{"formula": "adsorbate-free AlN(10-10)", "case": "ordered monolayer of the phosphonic acid C6H2F5O3P (R-PO(OH)2 → RPO3H* + H*, R = pentafluorophenyl, H* on a surface anion), 3.24 molecules per square nanometre, with 2 in the computational cell", "xc": "r2SCAN+rVV10 on rev-vdW-DF2 geometries", "remark": "this kind of calculation missed its lab check; such changes were mostly too negative; protons moved, so the layer isn't quite the equation's product", "coating-induced vacuum level shift without band bending [eV]": 2.40}
{"formula": "pristine Ni(111)", "case": "ordered monolayer of the amine C12H27N (R-NH2 → RNH2*, R = dodecyl), 3.85 molecules per square nanometre, with 1 in the computational cell", "xc": "optB88-vdW on rev-vdW-DF2 geometries", "remark": "this kind of calculation missed its lab check; such changes were mostly too negative; noisy by about 0.05 eV", "work function change upon coating [eV]": -2.69}
{"formula": "diamond(111) fully terminated by H, one H per top-layer C atom", "case": "ordered monolayer of the alkyne C14H26 (C-H* + R-C≡CH → C-CH=CHR*, R = dodecyl), 5.21 molecules per square nanometre, with 2 in the computational cell", "xc": "r2SCAN+rVV10 on rev-vdW-DF2 geometries", "remark": "this kind of calculation missed its lab check; such changes were mostly too negative", "coating-induced vacuum level shift without band bending [eV]": -0.37}
{"formula": "uncoated θ-TaN(0001) whose outermost layer is Ta", "case": "ordered monolayer of the thiol C10H5F17S (R-SH → RS* + ½ H2, R = 1H,1H,2H,2H-perfluorodecyl), 2.69 molecules per square nanometre, with 1 in the computational cell", "xc": "rev-vdW-DF2", "remark": "this kind of calculation missed its lab check; such changes were mostly too negative", "work function change upon coating [eV]": -0.76}
{"formula": "adsorbate-free rutile-type TiO2(110)", "case": "ordered monolayer of the sulfonic acid C10H5F17O3S (R-SO3H → RSO3* + H*, R = 1H,1H,2H,2H-perfluorodecyl, H* on a surface anion), 3.49 molecules per square nanometre, with 2 in the computational cell", "xc": "BEEF-vdW on rev-vdW-DF2 geometries", "remark": "this kind of calculation missed its lab check; sensitive to the slab's thickness; such changes were mostly too negative", "coating-induced vacuum level shift without band bending [eV]": 1.24}
{"formula": "bare tetragonal W2N(001), of the β-Mo2N type", "case": "ordered monolayer of the phosphonic acid C18H39O3P (R-PO(OH)2 → RPO3H* + ½ H2, R = octadecyl), 3.64 molecules per nm², 2 per cell", "xc": "r2SCAN+rVV10 on rev-vdW-DF2 geometries", "remark": "this kind of calculation missed its lab check; such changes were mostly too negative", "work function change upon coating [eV]": -1.87}
{"formula": "Ge(111) with a full monolayer of atomic H in atop positions", "case": "ordered monolayer of the alkene C14H28 (Ge-H* + R-CH=CH2 → Ge-CH2CH2R*, R = dodecyl), 3.61 molecules per square nanometre, with 1 in the computational cell", "xc": "rev-vdW-DF2", "remark": "this kind of calculation missed its lab check; such changes were mostly too negative", "coating-induced vacuum level shift without band bending [eV]": -0.72}
{"formula": "adsorbate-free β-phase Ga2O3(010)", "case": "ordered monolayer of the sulfonic acid C6H6O3S (R-SO3H → RSO3* + H*, R = phenyl, H* on a surface anion), 4.37 molecules per square nanometre, with 3 in the computational cell", "xc": "r2SCAN+rVV10 on rev-vdW-DF2 geometries", "remark": "this kind of calculation missed its lab check; such changes were mostly too negative", "coating-induced vacuum level shift without band bending [eV]": -1.78}
{"formula": "adsorbate-free rutile-type SnO2(110)", "case": "ordered monolayer of the carboxylic acid C12H22O2 (R-COOH → RCOO* + H*, R = undec-10-enyl, H* on a surface anion), 3.11 molecules per square nanometre, with 2 in the computational cell", "xc": "optB88-vdW on rev-vdW-DF2 geometries", "remark": "this kind of calculation missed its lab check; sensitive to the slab's thickness; such changes were mostly too negative", "coating-induced vacuum level shift without band bending [eV]": -1.67}
{"formula": "adsorbate-free MgO(100)", "case": "ordered monolayer of the thiol C4H10S (R-SH → RS* + H*, R = butyl, H* on a surface anion), 3.25 molecules per square nanometre, with 2 in the computational cell", "xc": "optB88-vdW on rev-vdW-DF2 geometries", "remark": "this kind of calculation missed its lab check; such changes were mostly too negative; protons moved, so the layer isn't quite the equation's product", "coating-induced vacuum level shift without band bending [eV]": 0.56}
{"formula": "clean monoclinic WO3(001)", "case": "ordered monolayer of the phosphonic acid C7H9O3P (R-PO(OH)2 → RPO3H* + H*, R = benzyl, H* on a surface anion), 1.84 molecules per square nanometre, with 1 in the computational cell", "xc": "r2SCAN+rVV10 on rev-vdW-DF2 geometries", "remark": "this kind of calculation missed its lab check; such changes were mostly too negative; protons moved, so the layer isn't quite the equation's product", "coating-induced vacuum level shift without band bending [eV]": -1.34}
{"formula": "bare rutile GeO2(110)", "case": "ordered monolayer of the alcohol C18H38O (R-OH → RO* + H*, R = octadecyl, H* on a surface anion), 4.2 molecules per nm², 3 per cell", "xc": "BEEF-vdW on rev-vdW-DF2 geometries", "remark": "this kind of calculation missed its lab check; sensitive to the slab's thickness; such changes were mostly too negative; protons moved, so the layer isn't quite the equation's product", "coating-induced vacuum level shift without band bending [eV]": -2.19}
{"formula": "pristine Rh(111)", "case": "ordered monolayer of the phosphonic acid C10H6F17O3P (R-PO(OH)2 → RPO3H* + ½ H2, R = 1H,1H,2H,2H-perfluorodecyl), 2.68 molecules per square nanometre, with 1 in the computational cell", "xc": "BEEF-vdW on rev-vdW-DF2 geometries", "remark": "this kind of calculation missed its lab check; such changes were mostly too negative", "work function change upon coating [eV]": 0.09}
{"formula": "clean monoclinic ZrO2(-111)", "case": "ordered monolayer of the thiol C4H10S (R-SH → RS* + H*, R = butyl, H* on a surface anion), 4.51 molecules per square nanometre, with 2 in the computational cell", "xc": "optB88-vdW on rev-vdW-DF2 geometries", "remark": "this kind of calculation missed its lab check; such changes were mostly too negative; protons moved, so the layer isn't quite the equation's product", "coating-induced vacuum level shift without band bending [eV]": -1.38}
{"formula": "adsorbate-free RuAl(110)", "case": "ordered monolayer of the phosphonic acid C4H11O3P (R-PO(OH)2 → RPO3H* + ½ H2, R = butyl), 3.99 molecules per square nanometre, with 1 in the computational cell", "xc": "BEEF-vdW on rev-vdW-DF2 geometries", "remark": "this kind of calculation missed its lab check; r2SCAN+rVV10's magnetism here may be an artefact; such changes were mostly too negative", "work function change upon coating [eV]": -0.95}
{"formula": "bare Pt(111)", "case": "ordered monolayer of the carboxylic acid C8H8O2 (R-COOH → RCOO* + ½ H2, R = benzyl), 5 molecules per nm², 2 per cell", "xc": "r2SCAN+rVV10 on rev-vdW-DF2 geometries", "remark": "this kind of calculation missed its lab check; such changes were mostly too negative", "work function change upon coating [eV]": -1.94}
{"formula": "pristine Al(111)", "case": "ordered monolayer of the phosphonic acid C10H6F17O3P (R-PO(OH)2 → RPO3* + H2, R = 1H,1H,2H,2H-perfluorodecyl), 2.9 molecules per square nanometre, with 1 in the computational cell", "xc": "r2SCAN+rVV10 on rev-vdW-DF2 geometries", "remark": "this kind of calculation missed its lab check; such changes were mostly too negative; a thicker slab binds a little more weakly", "work function change upon coating [eV]": 0.73}
{"formula": "bare CoSi2(111), ending in a Si-Co-Si trilayer", "case": "ordered monolayer of the amine C8H19N (R-NH2 → RNH2*, R = octyl), 4.1 molecules per square nanometre, with 2 in the computational cell", "xc": "rev-vdW-DF2", "remark": "this kind of calculation missed its lab check; such changes were mostly too negative; not every molecule is bonded to the surface", "work function change upon coating [eV]": -2.41}
{"formula": "bare hexagonal La2O3(0001)", "case": "ordered monolayer of the thiol C4H10S (R-SH → RS* + H*, R = butyl, H* on a surface anion), 3.74 molecules per nm², 2 per cell", "xc": "BEEF-vdW on rev-vdW-DF2 geometries", "remark": "this kind of calculation missed its lab check; such changes were mostly too negative; includes a rearrangement of the surface", "coating-induced vacuum level shift without band bending [eV]": -0.33}
{"formula": "bare GaN(10-10)", "case": "ordered monolayer of the thiol C2H6S (R-SH → RS* + H*, R = ethyl, H* on a surface anion), 3.04 molecules per nm², 1 per cell", "xc": "r2SCAN+rVV10 on rev-vdW-DF2 geometries", "remark": "this kind of calculation missed its lab check; such changes were mostly too negative", "coating-induced vacuum level shift without band bending [eV]": -0.27}
{"formula": "pristine Ta(110)", "case": "ordered monolayer of the phosphonic acid C11H25O4P (R-PO(OH)2 → RPO3H* + ½ H2, R = 11-hydroxyundecyl), 5.21 molecules per square nanometre, with 2 in the computational cell", "xc": "optB88-vdW on rev-vdW-DF2 geometries", "remark": "this kind of calculation missed its lab check; such changes were mostly too negative; noisy by about 0.05 eV", "work function change upon coating [eV]": -1.84}
{"formula": "pristine Cu(100)", "case": "ordered monolayer of the alcohol C10H5F17O (R-OH → RO* + ½ H2, R = 1H,1H,2H,2H-perfluorodecyl), 2.25 molecules per square nanometre, with 1 in the computational cell", "xc": "r2SCAN+rVV10 on rev-vdW-DF2 geometries", "remark": "this kind of calculation missed its lab check; such changes were mostly too negative", "work function change upon coating [eV]": -0.52}
{"formula": "bare Re(0001)", "case": "ordered monolayer of the thiol C8H18S (R-SH → RS* + ½ H2, R = octyl), 3.81 molecules per nm², 1 per cell", "xc": "r2SCAN+rVV10 on rev-vdW-DF2 geometries", "remark": "this kind of calculation missed its lab check; such changes were mostly too negative", "work function change upon coating [eV]": -1.71}
{"formula": "adsorbate-free ZrN(100)", "case": "ordered monolayer of the phosphonic acid C4H11O3P (R-PO(OH)2 → RPO3H* + ½ H2, R = butyl), 3.18 molecules per square nanometre, with 1 in the computational cell", "xc": "r2SCAN+rVV10 on rev-vdW-DF2 geometries", "remark": "this kind of calculation missed its lab check; such changes were mostly too negative", "work function change upon coating [eV]": 0.34}
{"formula": "bare Ir(111)", "case": "ordered monolayer of the phosphonic acid C18H39O3P (R-PO(OH)2 → RPO3H* + ½ H2, R = octadecyl), 3.93 molecules per nm², 1 per cell", "xc": "r2SCAN+rVV10 on rev-vdW-DF2 geometries", "remark": "this kind of calculation missed its lab check; such changes were mostly too negative", "work function change upon coating [eV]": -2.09}
{"formula": "bare tetragonal SrTiO3(001), TiO2-ended", "case": "ordered monolayer of the sulfonic acid C12H26O3S (R-SO3H → RSO3* + H*, R = dodecyl, H* on a surface anion), 3.3 molecules per nm², 1 per cell", "xc": "r2SCAN+rVV10 on rev-vdW-DF2 geometries", "remark": "this kind of calculation missed its lab check; such changes were mostly too negative", "coating-induced vacuum level shift without band bending [eV]": -1.06}
{"formula": "pristine Au(111)", "case": "ordered monolayer of the sulfonic acid C10H5F17O3S (R-SO3H → RSO3* + ½ H2, R = 1H,1H,2H,2H-perfluorodecyl), 2.75 molecules per square nanometre, with 1 in the computational cell", "xc": "rev-vdW-DF2", "remark": "this kind of calculation missed its lab check; such changes were mostly too negative; without the herringbone reconstruction", "work function change upon coating [eV]": 0.67}